Calculated properties

Sc2PdAg (P4/mmm), (103) surface by r²SCAN -> work function Φ 3.5 eV